DFT results

With HSE06 hybrid DFT, we obtain for the point defect Cr<sub>Ga</sub> in zinc-blende gallium(III) phosphide (charge state -1, 4 unpaired electrons) (remark: rough, as its electronic state depends on the k-points) an on-site force constant of Cr along the softest direction of 8.7 eV/Å², a middle eigenvalue of the on-site force-constant matrix of Cr of 10.3 eV/Å² and an on-site spring constant k<sub>max</sub> of chromium in the direction of greatest stiffness of 10.3 eV/Å². With DFT (PBEsol), we obtain for Cr on Ga's site in wurtzite GaN in P63mc (neutral, 3 unpaired electrons) (remark: from a small supercell, whose images affect the defect strongly; the force constants are rough; sensitive to a small gap between the defect's levels) an on-site force constant of Cr along the softest direction of 14.7 eV/Å², a middle eigenvalue of the on-site force-constant matrix of Cr of 15.0 eV/Å² and an on-site spring constant k<sub>max</sub> of chromium in the direction of greatest stiffness of 19.3 eV/Å².